Task: estimate the DFT (PBE) result for ordered Si0.5Sn0.5 in P3m1 (-2% (11-20) biaxial strain).
Answer: cell volume per atom 27.3 A^3/atom

Q: What does DFT (PBE) give for Lu2ScIn9 in P-3m1 (-2.4% (11-20) biaxial strain)?
A: The cell volume per atom is 23.6 A^3/atom.